rVV10 gives C4H6N2Se3 [P2_1/c] (remark: doubtful) a hole mass (harmonic mean over directions) of 3.289 m_e.
PBEsol gives Ca2O8Si3 [C2/m] a hole mass (harmonic mean over directions) of 2.309 m_e.
OFR2 predicts that AlO3Sb [Cm] (cell parameters taken from SbGaO3) has a hole mass (harmonic mean over directions) of 1.425 m_e.
PBEsol predicts that BCsF2H2 [P1] (remark: doubtful) has a hole mass (harmonic mean over directions) of 8.489 m_e.
PBEsol gives the cesium aluminum telluride CsAlTe2 [Ama2] (remark: doubtful) a hole mass (harmonic mean over directions) of 1.005 m_e.
SOGGA gives Br2ClCs2Hg2I3 [Pm] (uniaxial strain ∥ [001]: +1.6%) (remark: doubtful: the cell may not be fully relaxed) a hole mass (harmonic mean over directions) of 2.075 m_e.
r2SCAN predicts that the lead bismuth niobium oxide Pb2BiNbO6 [C2/m] has a hole mass (harmonic mean over directions) of 0.490 m_e, a shear modulus (Hill average) of 38.56 GPa, a Young's modulus (Hill average) of 104.7 GPa, a Poisson's ratio (Hill average) of 0.357 and a longitudinal speed of sound in a polycrystal of 4.403 km/s.
PBEsol predicts that Li2TiF6 (lithium hexafluorotitanate) [P4_2/mnm] (+0.8% (100) biaxial strain) has a hole mass (harmonic mean over directions) of 3.659 m_e, an energy relative to the unstrained cell of 0.056 meV/atom and a mean in-plane stress, positive in tension of 0.707 GPa.
HSE06+D3 predicts that F [I-43m] (remark: doubtful) has a hole mass (harmonic mean over directions) of 6.676 m_e.
rev-vdW-DF2 gives Sr2MgCl6 [C2/m] (remark: doubtful) a hole mass (harmonic mean over directions) of 2.201 m_e.
HSE06 gives the sodium lithium tungsten oxide NaLiWO4 [I-4] (cell parameters taken from NaLiCrO4) (remark: doubtful) a hole mass (harmonic mean over directions) of 5.464 m_e.
PBEsol predicts that the barium hafnium vanadium oxide BaHfV2O8 [P-3m1] (remark: doubtful) has a hole mass (harmonic mean over directions) of 2.126 m_e.
LDA gives C10H4I2N4S4 [P21/c] a hole mass (harmonic mean over directions) of 0.869 m_e.
MS2 predicts that BaSrZr2O6 [P4/mmm] (remark: doubtful) has a hole mass (harmonic mean over directions) of 1.265 m_e.
HSE06+D3 gives C4H4N8 [P2_1/c] (at 1 GPa) (remark: doubtful) a hole mass (harmonic mean over directions) of 3.072 m_e.
r2SCAN predicts that the magnesium lead zinc telluride MgPb2ZnTe4 [R3m] has a hole mass (harmonic mean over directions) of 1.022 m_e.